Calculated properties

1. Si-I, selenium-zinc pair (SeSi–ZnSi), charge +1, spin 1/2, about Cs symmetry, nucleus: Si with 4 Si at 2.35 to 2.36 Å, 3.8 Å from the atom with the most spin, mean of 2 alike, the lower in isotropic coupling's size of 2 such: r²SCAN on HSE06 geometries (remark: probably depends on the cell's size; the isotropic part lacks core polarization) ²⁹Si isotropic hyperfine coupling constant -4.92 MHz, axial spin-dipolar term b of the ²⁹Si A-tensor (A∥ = a_iso + 2b) -2.21 MHz
2. 4H-SiC, silicon on the carbon site complexed with a vanadium-on-silicon substitution, 4H polytype, charge -1, spin 1, on the quasi-cubic site of C and the quasi-cubic site of Si, about C3v symmetry, nucleus: Si with 4 C at 1.89 to 1.91 Å, 4.33 Å from the atom with the most spin: r²SCAN on HSE06 geometries (remark: the isotropic part lacks core polarization) ²⁹Si isotropic hyperfine coupling constant 1.85 MHz, axial spin-dipolar term b of the ²⁹Si A-tensor (A∥ = a_iso + 2b) 0.07 MHz